a-InGaZnO$_4$ obtained at a quenching rate of 270 K ps⁻¹, O atom (neighbours Ga at 2.01 Å (which has 5 O), In at 2.11 Å (5 O), In at 2.17 Å (6 O); 2.05 Å from the defect) at an O vacancy (charge +2; the missing O was bonded to 3 In and 1 Ga; nearest metals In at 2.0 Å, In at 2.2 Å, Ga at 2.8 Å, In at 2.8 Å and In at 3.5 Å), broadening of 1 eV, energy axis shifted so the ZnO peak matches experiment | r2SCAN with a full core hole (remark: not checked against measurements; a learned potential made the glass; the structure isn't a minimum in HSE06; includes a lasting rearrangement of the glass) | O K-edge XANES peak height (absolute cross section, peak 1 of 2) 0.96 Mb | σ$_{peak}$ (O K-edge, 2nd of 2 peaks) 0.61 Mb
bare AlN(10-10), ordered monolayer of the carboxylic acid C12H22O2 (R-COOH → RCOO* + H*, R = undec-10-enyl, H* on a surface anion) | BEEF-vdW on rev-vdW-DF2 geometries (remark: not checked against measurements; a small difference, which magnifies errors) | ΔE$_{rxn}$ per additional molecule for a coverage change from 2.59 to 3.24 nm⁻² (exothermic if negative) -5.7 eV | ΔE$_{rxn}$ per additional molecule for a coverage change from 3.24 to 4.32 nm⁻² (exothermic if negative) -3.2 eV
(101)-oriented α-cristobalite SiO$_2$ with a single-silanol surface concentration of 4.9 × 10¹⁴ cm⁻², Sb atom (in ClHOSb; bonded to O and Cl, and to O of the surface) of the adsorbed product of the step O-SbCl2* + H2O → O-SbCl(OH)* + HCl (earlier: SbCl3 binds at O-H and loses Cl as HCl), surface concentration Γ = 0.61 nm⁻² | r2SCAN ΔSCF on r2SCAN+rVV10 geometries (remark: its lab check passed, but had no case like this; its calibration, in a metal, may not carry over; the product may have lower forms; less sure, as electrons probably drifted into a level that the hole pulls down) | E$_B$(Sb 3d5/2) (adsorbate-free surface E$_{vac}$ = 0, calibrated to one experimental line) 536.78 eV
amorphous 5:1:3 indium-gallium-zinc oxide, O atom (bonded to 2 In and 2 Zn at 1.99 to 2.27 Å) (the higher in coupling of 2 such), non-defective cell, melt-quench realization 5 | r2SCAN with semicore states (remark: such values missed their lab check; a learned potential made the glass) | C_Q(¹⁷O) 1.80 MHz